Formula	Space group	System	Method	Result
tetragonal ScAlP2	I-42d	-	r²SCANh	formation energy per atom -0.92 eV atom⁻¹
orthorhombic RbMnCrS2	Cccm	-	r2SCAN	net magnetic moment μ 0.00 μ_B/atom
tetragonal BaBe2As2	I4/mmm	treated as non-magnetic	PBE	calculated density 5.10 g/cm3; E_coh 3.68 eV atom⁻¹
double perovskite Y2CoMnO6	-	-	PBE	net magnetic moment μ 0.00 μ_B/atom
orthorhombic SrScO(BO3)	Pnma	-	r2SCAN	formation energy per atom -3.31 eV atom⁻¹
Ti2Fe3BiSb	Fd-3m	-	PBEsol	calculated density 9.20 g/cm3; density of states at the Fermi energy 0.47 per eV per atom
PbMn2O3(CO3)	P-1	-	r²SCAN+rVV10	formation energy per atom -1.76 eV atom⁻¹
triclinic Li4Cu2S3	P-1	-	HSE06	calculated Eg (direct) 2.66 eV